First-principles data

Compound	Theory	Remark	Result
SrZn2P2(0001) [P-3m1] with a La(0001) [P63/mmc] overlayer	r2SCAN+rVV10	-	shortest interfacial contact distance 2.92 Å; interface dipole (ID) -0.611 eV
Ge4As2Te7(0001) [R-3m] with a Co2Si(101) [Pnma] overlayer	r2SCAN+rVV10	this method failed a lab check: work of separation	work of separation W_sep 2.11 J m-2
BN(0001) [P63/mmc] with a Ca3SnO(110) [Pm-3m] overlayer	r2SCAN+rVV10	-	work of separation W_sep 0.295 J m-2; shortest interfacial contact distance 2.86 Å; interface dipole (ID) 0.821 eV
Fd-3m LuIr2(110) on R-3c LaAlO3(11-20)	r2SCAN+rVV10	-	shortest interfacial contact distance 2.15 Å; interface dipole (ID) 0.265 eV